Calculated properties

With r2SCAN+rVV10, we obtain for C₁₄H₁₄N₄O₃ (space group P1̄, No. 2) a m* of holes at 2° from the a-axis of 5.2 m₀ and a hole effective mass at 3° from the b axis of 17 m₀.